As measured, Zn3P2 (P42/nmc) has a band gap of 1.5 eV (tetragonal, direct). According to HSE06, α-Zn$_3$P$_2$ has a calculated energy band gap of 1.21 eV. According to HSE06, Zr11VO24 (space group P1) has a density of 5.72 g/cm3 and a signed distance to the hull of all other phases (positive above) of 21 meV atom⁻¹. According to HSEsol, Ba$_{16}$Zr$_3$Ti$_{12}$RuO$_{48}$ (space group P1, #1) has a calculated energy band gap of 1.87 eV. According to r2SCAN, the (331) surface of C15 YIr2 (space group Fd-3m) has a γ$_{surf}$ of 2.12 J m-2.